Simulation summary

| crystal | system | theory | remark | d(Ru–H) [Å] | minimum Ru–Ru bond length [Å] | maximum Ru–Ru bond length [Å] |
|---|---|---|---|---|---|---|
| clean Ru(0001) surface | surface Ru atom (bonded to H and 9 Ru; level with the adsorbate-free surface's top heavy atom; one of 6 alike) beside reacted GeH4 (split into GeH (on Ru) and 3 × H (on Ru)), adsorption density 0.99 nm⁻² | r2SCAN+rVV10 | other products may be lower | 1.95 | 2.58 | 2.72 |